Computed values

formula	symmetry	system	functional	remark	result
Nb2Fe	I4/mmm, no. 139	(100)-oriented surface, 7.8 Å film	r2SCAN	-	mean distance to the closest neighbouring atom 2.623 Å; geometric slab thickness excluding atomic radii 6.161 Å; minimum nearest-neighbour distance 2.592 Å
cobalt monosilicide	P21/c, no. 14	-	r2SCAN	-	cell parameter a 4.317 Å; cell parameter along the b axis 4.336 Å; lattice constant c 5.139 Å
ordered In0.5Al0.5Se	C2/c, no. 15	(001)-oriented surface, 22.1 Å film	HSEsol	-	calculated band gap 1.17 eV
ordered Hf0.5Zr0.5TaTe4	P-3m1, no. 164	I substitutional on Te (site 1 of 4), 1 in 24	rVV10	-	ΔE_sub -0.63 eV
Hf2S3	C2/m, no. 12	(010)-oriented surface, 21.2 Å film	HSE03	-	electron work function 3.90 eV
ferric orthophosphate	C2221, no. 20	Mn substitutional on Fe, 1 in 4	PBEsol	not the ground state	total spin moment per cell 19 μB; maximum site-projected spin moment 3.752 μB
MgCuP	P-62m, no. 189	(10-10)-oriented surface, 16.3 Å film	r2SCAN	-	DOS within ~0.2 eV of EF 0.066 states/eV per atom
BeZn2SSe2	Imm2, no. 44	(100)-oriented surface, 7.6 Å film	HSE06	-	electron affinity χ 2.97 eV
Sr2CaNAs	Imma	S substituting for As, 1 in 6	r2SCAN	doubtful	total spin moment per cell 0.105 μB; maximum site-projected spin moment 0.003 μB
MnFe5Ni4	P4mm, no. 99	(110)-oriented surface, 5.2 Å film	PBEsol	-	surface formation energy 2.73 J m-2
Cs2LiIrBr6	P-3m1, no. 164	-	PBEsol	-	formation enthalpy -1.33 eV atom⁻¹
HfZr2SnO8	P-42m, no. 111	-	HSE06	-	alloy formation enthalpy from the P-43m parent compounds Zr3SnO8 and Hf3SnO8 0.467 meV/atom